Simulation summary

crystal; symmetry; system; method; remark; result
alpha-quartz SiO2; P3221; Mg on Si's site, net spin 1 μB at charge +1 and 0 μB at charge 0; DD-r²SCAN; "it has rearranged away from the named sites; the same atoms are lower as another defect; such values missed their lab check"; "vertical PL energy, conduction band electron captured by the defect at q = +1 5.79 eV; vertical electron photoionization energy of the defect in charge state 0 9.24 eV; vertical luminescence energy for valence-band hole capture, initial defect charge 0 1.34 eV; vertical photoionization energy for hole emission from charge state +1 4.79 eV"
hydrogen-terminated silicon (100)-(2×1) with one hydrogen atom at each end of every dimer; -; band of the antisymmetric deformation of CH3 bonded to C (2 modes per cell) at the reacting site after the step Si-H* + Si(nPr)Cl3 → Si-Si(nPr)Cl2* + HCl, 1.2 nm² supercell; DFT-PBEsol; "not checked against measurements; the product may have lower forms; rough, from few k-points"; in-plane infrared intensity Ix + Iy per cell 9.9 km/mol
Σ9 (114)[1-10] symmetric tilt grain boundary in bcc W; -; elongated perpendicular to the interface at 0 K, in-plane lattice constrained, 34-site bicrystal, least width 4.5 Å, interfaces separated by 13 Å, 520 eV cutoff; RPBE; "not checked against measurements; usually a few % past an instability"; highest normal stress reached in ideal tensile deformation 31.1 GPa
amorphous HfO2 with 6.7 OH per nm²; -; C atom (bonded to 2 O and C) of intact adsorbed tBuCOOH, coverage 0.84 per nm²; r²SCAN on r²SCAN+rVV10 geometries; "one small patch, and a learned potential made the glass; at best metastable, as a reacted form is lower; less sure, as electrons probably drifted into a level that the hole pulls down"; "final-state partial charge on C from Bader analysis, including the charge of the core hole 0.46 e; Bader electrons gained by the adsorbate upon core-hole creation (overestimates the charge transfer) 0.30"
the reaction NH3* → NH2* + H* on Ru(0001) precovered with 1.9 chd per nm²; -; 1.59 nm² cell, chd: 1,3-cyclohexadiene; harmonic transition-state theory on rev-vdW-DF2; this method missed its lab check on clean surfaces' barriers; "log10 of the forward rate constant in s⁻¹ at 200 °C 3.5; log10 of the forward rate constant in s⁻¹ at 300 °C 5.2; log10 of the forward rate constant in s⁻¹ at 400 °C 6.5; log10 of the reverse rate constant in s⁻¹ at 300 °C, per site at unit coverages 1.7"
H_i in a-Ga-Zn-O (Ga:Zn = 5:1); -; -; HSE06 (relaxed in HSE06); "a learned potential made the glass; not checked against measurements; some of its traps are shallow in r2SCAN, and may ionise in a larger cell"; site-to-site spread (1σ) in the energy of an OH group next to two trapped electrons, referenced to the hydride, for charge state -1 0.32 eV
an O vacancy near the interface of amorphous SiO2 on amorphous InGaZnO4; -; 4.2 Å into the amorphous InGaZnO4 from interface 1, at a site bonded to 1 Ga + 2 In; DFT-HSE06; "one site in one model; a metastable level; the glass itself may hold the carrier; not converged with the cell's size; this method missed its lab check"; "trap energy ET − EV for the +1/0 transition, with respect to the a-InGaZnO4 valence band 2.22 eV; (+1/0) charge transition level below the CBM of amorphous InGaZnO4 0.40 eV; trap energy ET − EV for the +1/0 transition, with respect to the a-SiO2 valence band 2.58 eV; (+1/0) charge transition level below the CBM of amorphous SiO2 4.89 eV"
freestanding ZrO2 membrane with (001) faces and 4 cation layers, derived from the monoclinic P21/c polymorph; -; adsorbate-free; r²SCAN+rVV10; not checked against measurements; "average cation Bader charge in cation layer 1 from the surface (averaged over both surfaces) 2.60 e; average cation Bader charge in cation layer 2 from the surface (averaged over both surfaces) 2.67 e"
a-InGaO (In:Ga = 1:1); -; O atom (bonded to 2 In and 1 Ga at 1.85 to 2.15 Å) (the higher in coupling of 2 such), sample 4, generated by quenching, no defect introduced; r²SCAN with semicore states; "such values missed their lab check; a learned potential made the glass"; ¹⁷O C_Q 5.23 MHz
amorphous phase of In-Ga-Zn-O with 1:1:4 cation stoichiometry; -; O atom (bonded to 1 Ga and 3 Zn at 1.90 to 2.15 Å), sample 4, generated by quenching, no defect introduced; HSE06 on r²SCAN geometries; "such values missed their lab check; a learned potential made the glass"; ¹⁷O C_Q -2.94 MHz
gaseous N,N'-diisopropylformamidine (HiPr-fmd); -; "C atom (bonded to H, N and 2 C; C-N 1.45 Å, C-C 1.52 to 1.53 Å), isolated molecule"; RPBE ΔSCF on r²SCAN+rVV10 geometries; -; "C 1s BE (vs. E_vac, one-point calibration to experiment) 290.84 eV; shift in C 1s core ionisation energy relative to carbon attached to 4 H in CH4 gas 0.00 eV"
zinc-blende GeSi; F-43m; Ta on Ge's site, ordered model, charge -1, 2 unpaired electrons, no free-carrier scattering, 1e20 defects/cm³; PBEsol (partly with r²SCAN force constants) + T-matrix and Boltzmann transport; "the same calculation in r2SCAN missed its lab check on dopants that give free carriers; leaves out scattering by the defect's spin or reorientation; from a small supercell, whose images affect the defect strongly; the real, disordered material conducts heat much less well"; "LTC at 300 K with the defect modelled solely by its mass difference ΔM 47.3 W/(m K); κL (300 K, defect IFC perturbation only) 44.7 W/(m K)"
gas-phase reaction SnCl(OH)⁻ → SnCl + OH⁻; -; -; ωB97M-V//ωB97X-D3(BJ); not checked against measurements; dissociation energy (T = 0 K) 3.33 eV
gas-phase dissociation TaCl5(SMe2)⁺ (in loosely held pieces) → TaCl4(SMe2)⁺ + Cl; -; -; ωB97M-V//ωB97X-D3(BJ); "not checked against measurements; DFT may falsely share the charge between the ion's pieces"; dissociation energy (T = 0 K) 1.32 eV
amorphous phase of In-Ga-Zn-O with 3:1:1 cation stoichiometry; -; In atom (bonded to 6 O at 2.08 to 2.53 Å), sample 4, generated by quenching, no defect introduced; DFT-r2SCAN; "such values missed their lab check, which had only other elements; a learned potential made the glass"; "¹¹⁵In quadrupolar coupling constant C_Q -270 MHz; asymmetry ηQ of the quadrupole coupling tensor 0.45"
gaseous SnBr; -; name: tin monobromide; B2GP-PLYP-D3(BJ)//ωB97X-D3(BJ); not checked against measurements; "vertical IE 7.10 eV; adiabatic ionisation energy 7.05 eV; electron affinity (vertical) 1.21 eV; electron affinity E(optimized neutral) − E(optimized anion) 1.36 eV; VDE (anion) 1.44 eV"
F atom transfer from adsorbed SiF4 to the Si-terminated (112) surface of tetragonal WSi2, leaving SiF3*; -; -; harmonic transition-state theory on optB88-vdW//rev-vdW-DF2; "the same calculation in rev-vdW-DF2 missed its lab check on barriers; DFT didn't follow the whole path"; "log10 of the forward rate constant in s⁻¹ at 200 °C 2.1; log10 of the forward rate constant in s⁻¹ at 300 °C 3.7; log10 of the forward rate constant in s⁻¹ at 400 °C 4.8; log10 of the reverse rate constant in s⁻¹ at 300 °C, per site at unit coverages -5.1; log10 of the reactive sticking probability at 300 °C -8.9"
cyclo[CH2CH2CH2CHCH] adsorbed on Al-terminated γ-TiAl(110); -; -; detailed balance with unit sticking on r²SCAN+rVV10//rev-vdW-DF2; "the same calculation in rev-vdW-DF2 missed its lab check on binding energies; the slab's lower magnetic state isn't used"; "log10(k_des/s⁻¹) at 200 °C 10.6; log10(k_des/s⁻¹) at 300 °C 11.5; log10(k_des/s⁻¹) at 400 °C 12.1"
reactant complex of the gas-phase ligand exchange Ru(EtCp)(dmpd) + Al(CH3)3 → Ru(EtCp)(CH3) + Al(dmpd)(CH3)2; -; "singlet; dmpd: 2,4-dimethylpentadienyl"; r²SCAN-D4//ωB97X-D3(BJ); not checked against measurements; H(298 K) − ΣH(free reactants, 298 K) -44.6 kJ/mol
beta-Ga2O3; C2/m, no. 12; carbon incorporated on the oxygen sublattice, charge +3, spin 1/2, on the O site with 3 Ga at a mean 1.91 Å, about C1 symmetry, nucleus: Ga with 4 O at 1.79 to 1.95 Å, 2.59 Å from the atom with the most spin; r²SCAN on HSE06 geometries; this charge is never the stable one; "⁶⁹Ga quadrupole coupling constant 38.5 MHz; spin density integrated over the atom's Voronoi cell 0.018 electrons"
intermediate complex in the gas-phase insertion reaction of AlH(CH3)2 with SiF2 forming Al(SiHF2)(CH3)2; -; 2S+1 = 1, bonds present: old and new, off-path structure; PBE0-D3(BJ)//ωB97X-D3(BJ); not checked against measurements; H(298 K) − ΣH(free reactants, 298 K) -103.9 kJ/mol
single Mn atom on freestanding 1T-SnS2 monolayer with two S vacancies at nearest sites on opposite faces; -; relaxed adsorption geometry; r²SCAN+rVV10; -; "QB(Mn) 0.78 e; Hirshfeld moment on Mn 3.31 Bohr magnetons; N↑ − N↓ 3 Bohr magnetons; minimum Mn–S distance 2.26 Å; minimum Mn–Sn distance 2.56 Å"
polar o-HfO2 co-doped with cation-site V (6.25%) and anion-site N (3.12%); -; zero external stress, one Hf30V2O62N2 SQS supercell, one domain, index 1 for the long axis and 3 for the polar axis, pointing along P relative to fluorite; DFT (LDA); not checked against measurements; "elastic stiffness coefficient c11 (Voigt notation) 371 GPa; elastic stiffness coefficient c22 (Voigt notation) 396 GPa; elastic stiffness coefficient c33 (Voigt notation) 384 GPa; elastic stiffness coefficient c23 (Voigt notation) 125 GPa; elastic stiffness coefficient c13 (Voigt notation) 106 GPa; elastic stiffness coefficient c12 (Voigt notation) 142 GPa"
gas-phase dissociative electron attachment e⁻ + TaCl4(dmp) → TaCl3(dmp) + Cl⁻; -; dmp: 3-dimethylaminopropyl; PBE0-D3(BJ)//ωB97X-D3(BJ); not checked against measurements; thermochemical threshold at 0 K 0.28 eV
nitrogen incorporated in place of oxygen in an amorphous oxide of In, Ga and Zn in the atomic ratio 2:1:3; -; O site with bonds of 1.86 Å to Ga, 1.99 and 2.07 Å to Zn and 2.24 Å to In before substitution; DFT-HSE06; "a learned potential made the glass; not checked against measurements, and a related check on crystals missed; a single hole may be bound too weakly; one site in one model"; effective correlation energy U -0.59 eV
GaAs; F-43m, no. 216; substitutional Zn on the Ga site at the (111) intrinsic stacking fault, in the q = -1 charge state; HSE06 on r²SCAN geometries (VASP); "not checked against measurements; uncertain by about 0.005 eV from the potential step across the fault"; "dopant segregation energy at the site closest to the fault plane, taken from the side of the polar fault with the lower dopant energy, negative values meaning segregation is favored 0.007 eV; dopant segregation energy at the most favorable site near the fault, taken from the side of the polar fault with the lower dopant energy, negative values meaning segregation is favored 0.000 eV"
GaN; -; germanium incorporated on the nitrogen sublattice, charge +1, spin 1, about C3v symmetry, nucleus: Ge with 4 Ga at 2.26 to 2.35 Å, part of the defect and with the most spin; PBEsol on HSE06 geometries; the isotropic part lacks core polarization; "isotropic ⁷³Ge hyperfine constant 2.03 MHz; anisotropic ⁷³Ge hyperfine coupling constant b (A∥ = a + 2b) 12.5 MHz"
the reaction Si2H6* + Cl* → SiH3SiH2* + HCl* on Si-terminated C54-TiSi2(111) precovered with 10.3 Cl per nm²; -; 1.36 nm² cell; RPBE//rev-vdW-DF2; "not checked against measurements; the surface itself rearranges; the layer rearranges into a lower form than its reference; an adsorbed state may be short-lived; it may split as it lands; the layer rearranges into a higher form than its reference, and a lower one may exist; the layer has a lower arrangement that the search missed; may include a further rebuilding of the surface"; energy of reaction with all species adsorbed separately 0.58 eV
prereaction complex for gas-phase formation of PtH(CH3)2Cl from Pt(CH3)2 and HCl by oxidative addition (OA); -; calculated as a singlet; ωB97X-D3(BJ); -; "length of the Cl–H bond that is cleaved in the reaction 1.29 Å; Cl-H Mayer bond order (bond broken by the reaction) 0.95; r_Pt–Cl (bond formed during the reaction) 2.51 Å; Pt-Cl Mayer bond order (bond formed by the reaction) 0.30; r_Pt–H (bond formed during the reaction) 3.02 Å; Pt-H Mayer bond order (bond formed by the reaction) 0.00"
isolated neutral Li–Ga atom pair; -; lowest-energy spin-unrestricted solution found; scalar-relativistic r²SCAN; -; "⟨S**2⟩ at r = 1.3 Å 2.02; ⟨S**2⟩ at r = 1.4 Å 2.02; ⟨S**2⟩ at r = 1.5 Å 2.02; ⟨S**2⟩ at r = 1.6 Å 2.01; ⟨S**2⟩ at r = 1.8 Å 2.01; ⟨S**2⟩ at r = 2 Å 2.01"
an adatom of Pt on free-standing monolayer 1T-SnS2; -; -; DFT-HSE06; -; "equilibrium charge state at midgap 0.00 e; highest thermodynamically stable charge state 1 e; minimum stable defect charge q_min 0.00 e"
tellurobismuthite (Bi2Te3); -; hydrogen interstitial defect; r²SCAN+rVV10 with HSE06 band edges; "a lower state may be missing; spin-orbit coupling matters here, and is left out; this method missed its lab check"; "(+/-) charge transition level above the VBM 0.66 eV; (+/-) charge transition level below the CBM 0.19 eV"